[r²SCAN] orthorhombic Ru₂BiYO₇ (Imma): largest spin magnetic moment in an atom-centered sphere = 1.11 μB, energy of the most stable non-altermagnetic spin configuration with respect to the most stable altermagnetic one = -2.2 meV per magnetic atom
[r²SCAN] orthorhombic AuLaBaO₃ (Cmcm): Au 5d orbital occupancy per atom = 9.3, Au 5d-band center vs. VBM (occupied states) = -3.13 eV, O 2p orbital occupancy per atom = 5.0, O 2p-band center vs. VBM (occupied states) = -1.84 eV
[r²SCAN] YHfRu2 (P4/mmm) (remark: metallic, and in good metals electrons carry most of the heat): B/G = 2.10, longitudinal acoustic velocity = 4.90 km/s, sound velocity vT (shear mode) = 2.65 km/s, average speed of sound = 2.95 km/s, T_Debye = 335 K, lower limit of lattice thermal conductivity = 0.82 W/(m·K)
[r2SCAN+rVV10] rhombohedral MgSrSe₂ (R-3m): V/N = 25.1 Å^3/atom
[r2SCAN+rVV10 shifted to the HSE06 gap] triclinic C₁₂H₉Cl₄NO₂ (P-1): n∞ = 1.83, high-frequency relative permittivity = 3.34, n at 589 nm = 1.89, Δn (long-wavelength limit) = 0.445, optical anisotropy Δn (589 nm) = 0.513, Abbe coefficient = 16
[r²SCAN] orthorhombic lithium dihydrogen arsenate (Pna2₁): ΔE_hull = 5 meV per atom, atomization energy per atom = 4.02 eV atom⁻¹, density = 2.72 g/cc
[r²SCAN] cubic InAuAgCu (F-43m) (remark: elastically unstable): density = 11.8 g/cc
[r²SCAN] orthorhombic rubidium metaarsenite (Pbcm): magnitude of CQ(As) = 240 MHz, highest As NQR frequency = 122 MHz
[r2SCAN+rVV10] rhombohedral NbKI₃Cl₃ (R3m): electric field gradient (EFG) Vzz at potassium nuclei = 0.21 ×10²¹ V/m², η of the EFG at K = 0.00, magnitude of CQ(K) = 0.304 MHz, highest K NQR frequency = 0.152 MHz, electric field gradient (EFG) Vzz at niobium nuclei = 0.017 ×10²¹ V/m², η of the EFG at Nb = 0.00
[r²SCAN] trigonal AcOHS (P3m1): Ac 6d orbital occupancy per atom = 1.4, Ac 6d-band center vs. VBM (occupied states) = -2.99 eV, Ac 5f orbital occupancy per atom = 0.4, Ac 5f-band center vs. VBM (occupied states) = -2.80 eV, O 2p orbital occupancy per atom = 4.7, O 2p-band center vs. VBM (occupied states) = -4.00 eV
[r2SCAN+rVV10] triclinic GdCsCl₄ (P-1): theoretical lowest direct bandgap = 3.95 eV
[r²SCAN] orthorhombic RhCaGe₃ (Cmmm): electric field gradient (EFG) Vzz at calcium nuclei = 1.00 ×10²¹ V/m², η of the EFG at Ca = 0.14, magnitude of CQ(Ca) = 0.984 MHz, highest Ca NQR frequency = 0.210 MHz, electric field gradient (EFG) Vzz at rhodium nuclei = -6.04 ×10²¹ V/m², η of the EFG at Rh = 0.22